Calculated properties

| compound | space group | system | theory | remark | average ε<sub>∞</sub> | n<sub>∞</sub> (orientational average) |
|---|---|---|---|---|---|---|
| SnCa<sub>3</sub>F<sub>2</sub> | Cmcm | +1.6% biaxial (001) strain at constant perpendicular cell length | GGA-PBEsol | doubtful | 11.01 | 3.318 |